[r2SCAN] lithium copper germanide (LiCu2Ge) (space group #225): resistivity at 300 K = 7.1 μΩ cm
[PBEsol] AuCuCoSn intermetallic (space group #156): resistivity at 300 K = 26.2 μΩ cm
[PBEsol] PtAl4 intermetallic (space group #166): resistivity at 300 K = 8.0 μΩ cm
[r2SCAN] B2 YCd: resistivity at 300 K = 27.7 μΩ cm